Calculated properties

When tetragonal KMnBi in #129 is calculated with r2SCAN+rVV10, the nearest neighbours (Mn–Bi) is 2.87 Å and the nearest neighbours (K–Bi) is 3.55 Å.
When monoclinic C₁₆H₁₀N₄O₅ in #15 is calculated with r2SCAN+rVV10, the nearest neighbours (H–O) is 1.01 Å, the nearest neighbours (H–N) is 1.02 Å, the nearest neighbours (C–H) is 1.08 Å, the nearest neighbours (C–O) is 1.25 Å, the nearest neighbours (C–N) is 1.30 Å and the nearest neighbours (C–C) is 1.38 Å.
We ran r2SCAN meta-GGA on tetragonal Pt₄AgZn₅ in #123 and found that its nearest neighbours (Pt–Zn) is 2.63 Å and its nearest neighbours (Ag–Zn) is 2.81 Å.
We ran r2SCAN meta-GGA on rhombohedral Sr₂Ag₂Zn₁₅ in #166 and found that its nearest neighbours (Zn–Zn) is 2.59 Å, its nearest neighbours (Ag–Zn) is 2.77 Å and its nearest neighbours (Sr–Ag) is 3.12 Å.
We ran r2SCAN+U on W2O5 in Cmmm and found that its nearest neighbours (W–O) is 1.87 Å.
When hexagonal TiAgSn in #194 is calculated with r2SCAN meta-GGA, the nearest neighbours (Ag–Sn) is 2.69 Å and the nearest neighbours (Ti–Ti) is 3.05 Å.
We ran r2SCAN meta-GGA on LiVO2F2 in P21/m and found that its nearest neighbours (V–O) is 1.58 Å, its nearest neighbours (V–F) is 1.88 Å and its nearest neighbours (Li–F) is 1.98 Å.
We ran r2SCAN meta-GGA on orthorhombic LaMg₁₀Zn₂ in #69 and found that its nearest neighbours (Mg–Zn) is 2.83 Å, its nearest neighbours (Mg–Mg) is 2.85 Å and its nearest neighbours (La–Mg) is 3.52 Å.
When RbLiSbCl6 in P312 is calculated with r2SCAN+rVV10, the nearest neighbours (Sb–Cl) is 2.52 Å, the nearest neighbours (Li–Cl) is 2.55 Å and the nearest neighbours (Rb–Cl) is 3.24 Å.
When triclinic KTaH₂Cl₈ in #2 is calculated with r2SCAN+rVV10, the nearest neighbours (H–Cl) is 1.31 Å, the nearest neighbours (Ta–Cl) is 2.35 Å and the nearest neighbours (K–Cl) is 3.11 Å.
We ran r2SCAN+U+rVV10 on hexagonal RbMnBr₃ in #194 and found that its nearest neighbours (Mn–Br) is 2.68 Å and its nearest neighbours (Rb–Br) is 3.71 Å.
We ran r2SCAN+U+rVV10 on triclinic Fe₂InBr₆Cl₂ in #1 and found that its nearest neighbours (Fe–Cl) is 2.13 Å, its nearest neighbours (Fe–Br) is 2.40 Å and its nearest neighbours (In–Br) is 2.60 Å.
We ran r2SCAN meta-GGA on orthorhombic Ca₃NiSn₄ in #59 and found that its nearest neighbours (Ni–Sn) is 2.58 Å and its nearest neighbours (Ca–Ni) is 2.89 Å.
We ran r2SCAN meta-GGA on trigonal SrMgRh₂Ga₂ in #164 and found that its nearest neighbours (Rh–Ga) is 2.52 Å, its nearest neighbours (Mg–Rh) is 2.69 Å and its nearest neighbours (Sr–Ga) is 3.32 Å.
When cubic Zr₇Sn in #225 is calculated with r2SCAN meta-GGA, the nearest neighbours (Zr–Sn) is 3.18 Å and the nearest neighbours (Zr–Zr) is 3.18 Å.
When monoclinic RbPbVO₅ in #15 is calculated with r2SCAN meta-GGA, the nearest neighbours (V–O) is 1.71 Å, the nearest neighbours (Pb–O) is 2.05 Å and the nearest neighbours (Rb–O) is 2.66 Å.